We ran DFT (LDA) on GaPt9Sc2 in P4/mmm and found that its near-Fermi-level density of states (DOS, window half-width ≈ 0.4 eV) is 0.567 states/eV per atom.
We ran DFT-PBEsol on CsLaOTe in R3m (remark: doubtful) and found that its static dielectric constant κ is 21.
When CaGa2Se2Te2 in Cccm (+1.2% biaxial strain in the (001) plane) is calculated with PET-OMAD-S (machine-learned potential), the cell volume per atom is 28 Å^3/atom.
We ran DFT (r2SCAN) on Sc4BSb2 in I4/mmm and found that its cell volume per atom is 22 Å^3/atom.
We ran DFT (r2SCAN) on CoRb3H6 in Fm-3m and found that its theoretical smallest direct gap is 2.523 eV.
We ran PBEsol+SOC on NpSi in P2_1/m ((100) biaxial strain, ε∥ = +4.5%, ε⊥ = 0) and found that its near-Fermi-level density of states (DOS, window half-width ≈ 0.4 eV) is 2.254 states/eV per atom, its largest local spin magnetic moment μ_spin is 3.153 Bohr magnetons and its magnitude of the largest atomic orbital magnetic moment is 2.124 Bohr magnetons.
We ran r2SCAN+rVV10 on C12H10N2Te2 in P1 and found that its theoretical smallest direct gap is 1.824 eV.
When SrPd2AsP3 in Imm2 (-0.8% biaxial strain in the (010) plane) is calculated with PET-OMat-S (machine-learned potential), the cell volume per atom is 21 Å^3/atom.
We ran DFT-PBEsol on Ag8TaZr in C2/m (remark: without LO-TO splitting) and found that its highest-frequency Γ mode without LO–TO splitting is 205 cm^-1.
When In2Au4Ca in I4/mmm ((100) biaxial strain, ε∥ = -3%, ε⊥ = 0) is calculated with DFT (r2SCAN), the near-Fermi-level density of states (DOS, window half-width ≈ 0.2 eV) is 0.272 states/eV per atom, the strain energy is 25.88 meV atom⁻¹ and the mean in-plane stress (negative in compression) is -7.262 GPa.
When Ru4Hf3Ge4 in Immm is calculated with PET-OMat-S (machine-learned potential), the formation energy from the elements is -0.5 eV/atom.
When Ba2SbBr in R-3m is calculated with DFT (r2SCAN), the bulk modulus K is 22 GPa.